Simulation summary

Q: What does r²SCAN+rVV10 give for Rb4LaCe3Se8 in R-3m?
A: The magnetisation is 0.022 T.

Q: What does r2SCAN meta-GGA give for BaPd2Zn5 in Immm, no. 71?
A: The elastic constant (C44) is 17.6 GPa, the elastic constant (C55) is 12.5 GPa and the elastic constant (C66) is 22.5 GPa.